Computed values

Within PET-OMat-S (machine-learned potential), Nb4C3Hf in P63/mmc is found to have a bulk modulus of 198 GPa.
Measurements on Ca (fcc, Fm-3m) at ambient pressure find a bulk modulus of 18.4 GPa. Ca in No. 225 (at 8 GPa) was studied in WC, where its bulk modulus equals 41 GPa.
When Al2O3 (R-3c) is measured, the bulk modulus is 250 GPa (ceramic, 293 K, 99.8% Al2O3, 0.2% MgO, 96% dense). Within CHGNet 0.3.0 (machine-learned potential), Al2O3 in R3m is found to have a bulk modulus of 209 GPa.
As measured, unstrained PbS (galena, Fm-3m) has a bulk modulus of 59.3 GPa (single crystal, 298 K, from single-crystal elastic constants). Within SevenNet-0 (machine-learned potential), PbS in No. 225 (on the lattice of PbSe) is found to have a bulk modulus of 33 GPa.
MnNbSn2 in No. 4 was studied in PET-OMat-S (machine-learned potential), where its bulk modulus equals 85 GPa.
ThSn3 in Pm-3m (on the lattice of ThRh3) was studied in DFT (PBEsol), where its bulk modulus equals 412 GPa.
InGaAlSb3 in No. 156 was studied in PET-OMat-S (machine-learned potential), where its bulk modulus equals 42 GPa.
Within MACE-MPA-0 (machine-learned potential), NaLaS2 in No. 166 (at 4.5 GPa) is found to have a bulk modulus of 54 GPa.
CuIr in No. 123 was studied in DFT (PBEsol), where its bulk modulus equals 260 GPa.
BAlNAs in Pmc21 was studied in DFT (PBEsol), where its bulk modulus equals 150 GPa.
As measured, Ge (P43212) has a bulk modulus of 76 GPa (Ge-III, st12, pressure derivative fixed at 5, compression). Ge in No. 96 was studied in optB88-vdW, where its bulk modulus equals 52 GPa.
NbMoN2 in Pmm2 was studied in MACE-MPA-0 (machine-learned potential), where its bulk modulus equals 393 GPa.
Within DFT (PBEsol), Ga2NP in P-4m2 is found to have a bulk modulus of 118 GPa.
Within MACE-MPA-0 (machine-learned potential), MnCo3PbSi3 in No. 146 is found to have a bulk modulus of 114 GPa.
Within SevenNet-0 (machine-learned potential), MnIrAl2 in No. 123 is found to have a bulk modulus of 179 GPa.
BiSbSe3 in R3m was studied in PBE+D3(BJ), where its bulk modulus equals 40 GPa.